DFT results

Crystal  Case  Functional  Remark  Co 2p3/2 binding energy (referenced to the Fermi level, calibrated to one measured line) [eV]
bare Co(0001) surface  surface Co atom (bonded to 9 Co, and to Cl and In of the adsorbate; 0.1 Å above the adsorbate-free surface's top heavy atom) beside reacted InCl3 (split into In (on Co) and 3 × Cl (on Co)), coverage 1.19 per nm²  r²SCAN ΔSCF on r²SCAN+rVV10 geometries  its lab check passed, but had no case like this; its calibration, in a metal, may not carry over; other products may be lower; about the mean of a spin-split line  778.28